DFT-r2SCAN run on amorphous ternary oxide containing gallium and zinc in a mole ratio of 2 to 1, O atom (bonded to 2 Ga and 1 Zn; to 2 Ga and 2 Zn without the defect; 2.56 Å from the defect) at an O vacancy (charge 0; the missing O was bonded to 3 Ga; nearest metals Ga at 1.4 Å, Ga at 1.5 Å, Ga at 2.8 Å, Ga at 3.4 Å and Ga at 3.6 Å) (remark: such values missed their lab check; a learned potential made the glass; includes a lasting rearrangement of the glass) finished: NQCC C_Q for ¹⁷O = 3.31 MHz, asymmetry η_Q of the quadrupole coupling tensor = 0.57